First-principles data

We ran PET-OMat-S (machine-learned potential) on Ti3GaC (space group Pm-3m) and found that its V/N is 14.4 Å^3/atom.
We ran DFT-PBEsol on Hf2Nb2CN3 (space group P4/mmm) and found that its wavenumber of the lowest-lying optical phonon at the Brillouin zone centre (negative if imaginary) is 123.9 cm⁻¹, its basal-plane ρe-ph at 300 K is 29.17 micro-ohm cm, its phonon contribution to the c-axis resistivity at 300 K is 24.74 micro-ohm cm, its EPC constant λ is 1.381 and its mean free path of electrons at 300 K is 2.755 nm.
We ran PBEsol+D3(BJ) on B5P2AsBi2 (space group C2) (at 5 GPa) and found that its theoretical band gap Eg is 0.77 eV.
When Zr4NiCu (space group I422) is calculated with DFT-PBEsol, the V/N is 18.0 Å^3/atom.
We ran DFT-PBEsol on Y2In3Al3 (space group Pmmm) (remark: without LO-TO splitting) and found that its highest optical phonon frequency at Γ is 256 cm⁻¹.
We ran DFT-r2SCAN on HgAl4As4Se (space group R3m) (on the lattice of HgGa4As4Se) and found that its wavenumber of the lowest-lying optical phonon at the Brillouin zone centre (negative if imaginary) is 24.64 cm⁻¹.
We ran PET-OMat-S (machine-learned potential) on Ca2Mn2Ge2C (space group C2/m) and found that its incompressibility is 65 GPa.
We ran DFT-r2SCAN on NaHTe (space group P21/m) (remark: without LO-TO splitting) and found that its highest optical phonon frequency at Γ is 2088 cm⁻¹.
When Hg4CdSeTe4 (space group R3m) ([11-20]–[0001] shear strain: +3.6%) is calculated with Stillinger-Weber (force field), the wavenumber of the lowest-lying optical phonon at the Brillouin zone centre (negative if imaginary) is 23.14 cm⁻¹.
When Ta2Zr5 (space group I4/mmm) is calculated with DFT-PBEsol, the V/N is 20.9 Å^3/atom.
When Sc2Co2MnRuGe4 (space group C222) is calculated with rMS-RPBEl (remark: not the ground state), the total magnetic moment per atom is 0.29 Bohr magnetons per atom.
We ran r2SCAN+rVV10 on Rb2MnSnS4 (space group I-42m) and found that its largest local spin magnetic moment μ_spin is 4.442 Bohr magnetons.